We ran LAK ΔSCF on r2SCAN geometries on an O atom (neighbours Zn at 1.92 Å (which has 4 O), In at 2.23 Å (6 O), In at 2.24 Å (5 O), In at 2.38 Å (6 O)) in amorphous In-Zn oxide (In:Zn = 1:3) (defect-free, quenched sample 2) (remark: not checked against measurements; a learned potential made the glass) and found that its O 1s core-level shift (CLS) from the mean O binding energy in the pristine film is -0.03 eV.
We ran LAK ΔSCF on r2SCAN geometries on an O atom (bonded to 3 Hf at 2.06 to 2.15 Å; 3.6 Å from the defect's centre; 4.5 Å into the amorphous HfO2 from the electrode's outer plane) at Ti on Hf's site (2.1 Å into the amorphous HfO2 from the electrode's outer plane) in a stack of HfO2/SiO2 (both amorphous) between (001)-oriented TiN electrodes with O added at an areal density of 1.7 nm⁻² (remark: atoms' shifts narrowly missed their lab check; one small model of the interface; includes a wider rearrangement of the stack; the shift's zero is unsure by a few tenths of an eV) and found that its O 1s binding energy minus its average over sites 3 to 5.5 Å from the metal in amorphous HfO2 without the defect is -0.19 eV.